Computed values

Bi₂ScAlO₆ (P2₁/c), n-type carriers; HSE06+SOC; thermoelectric power at 900 K and a carrier density of 1e+18 cm⁻³: -770 uV/K; thermoelectric power at 900 K and a carrier density of 1e+19 cm⁻³: -572 uV/K; thermoelectric power at 900 K and a carrier density of 1e+20 cm⁻³: -376 uV/K; thermoelectric power at 900 K and a carrier density of 1e+21 cm⁻³: -190 uV/K